ZrSe3 in P21/m, sheet, 1 layer
functional: r2SCAN+D3(BJ)
ionization potential: 5.62 eV

GaTe, sheet
functional: TPSS
ionization potential: 5.08 eV

S₃SeW₂, neutral selenium antisite on the sulfur site (SeS) (site 2 of 3) in a sheet, supercell of 36 atoms
functional: DFT-PBEsol
remark: doubtful
ionization potential: 5.30 eV

Cd₄LaNaP₄ in P2/m, (100) face, 14.0 Å thick layer
functional: DFT-PBE
ionization potential: 4.26 eV

wurtzite GaSb in P63mc, (10-10) surface, 3.8 Å film
functional: DFT-PBE
ionization potential: 4.95 eV
lab value: GaSb (F-43m): ionisation energy = 4.91 eV

SnPb2S3 in Immm, (010) surface, 8.8 Å film
functional: HSEsol
ionization potential: 4.43 eV

AlGa₂SSe₂, ultrathin sheet
functional: DFT-PBE
ionization potential: 5.96 eV

wurtzite AlN in P63mc, (10-10) surface, 13.5 Å film
functional: HSE06@PBE
ionization potential: 6.58 eV
lab value: AlN (P63mc): ionisation energy = 9.5 eV (air-exposed epitaxial film, unchanged after sputter and anneal, synchrotron ARUPS)

Pb₄SnTe₅ in R-3m, (11-20) face, 9.1 Å thick layer
functional: DFT-PBEsol
ionization potential: 4.67 eV

O₄RuTi in I4₁md, (110) face, 4.6 Å thick layer
functional: DFT-PBEsol
ionization potential: 6.17 eV

CrPS₄ in C2/m, ultrathin sheet, N = 2 layers
functional: DFT (r2SCAN)
ionization potential: 6.08 eV

GeN₄Si₂ in P2₁/m, (010) face, 7.4 Å thick layer
functional: DFT-PBE
ionization potential: 5.84 eV